Computed values

formula, system, functional, remark, result
vacuum-separated HfO2 (001) slab containing 6 cation planes and constructed from the non-centrosymmetric orthorhombic structure (space group Pca2_1), "biaxially strained by +1.5%, positive and negative faces capped with OH⁻ and H⁺ respectively, 1 of each per 27 Å² cell, polar axis [001]", PBEsol on r2SCAN+rVV10 geometries, "not checked against measurements; rough, as the bare film leaves this phase", "energy change from the bare film (per pair of charges put on the faces, taking up H2O, negative if favorable) -0.886 eV"
vacuum-separated ZrO2 (001) slab containing 6 cation planes and constructed from the non-centrosymmetric orthorhombic structure (space group Pca2_1), "polar axis [001], substitutions of 2 F for one O, 1 per side per 27 Å², surfaces named by the polarization before relaxation", r2SCAN+rVV10, "not checked against measurements; the film left that phase as it relaxed, and what it became depends on the search; rough, as the bare film leaves this phase", "energy change from the bare film (per O replaced by 2 F, taking up HF and giving off H2O, negative if favorable) -3.174 eV"
isolated AlN(0001) slab of 4 cation planes built from the P6_3mc wurtzite phase, "2×2 in-plane supercell, A = 33 Å², 3 OH⁻ added to the positive termination and an equal number of H⁺ to the negative one", r2SCAN on r2SCAN+rVV10 geometries, "not checked against measurements; rough, as the bare film leaves this phase", "energy change from the bare film (per pair of charges put on the faces, taking up H2O, negative if favorable) -3.436 eV"
freestanding (001)-oriented tetragonal Hf0.5Zr0.5O2 (P42/nmc) thin film with a thickness of 6 cation layers, "Miller indices referred to a 3.6 × 3.6 × 5.2 Å cell, alternating Hf and Zr planes, 4 H2O adsorbed per 26 Å² cell on each surface", one-shot HSE06 on r2SCAN+rVV10 orbitals and geometries, "the same calculation in r2SCAN+rVV10 missed its lab check; the film left that phase as it relaxed, and what it became depends on the search", "energy change from the bare film (per H2O taken up, negative if favorable) -0.861 eV"
freestanding rutile-type TiO2 (P42/mnm) nanosheet with (100) faces and a thickness of 6 cation layers, "2×2 supercell, 1 NH3 adsorbed on each surface per 54 Å² cell", r2SCAN+rVV10, -, "energy change from the bare film (per NH3 taken up, negative if favorable) -1.452 eV"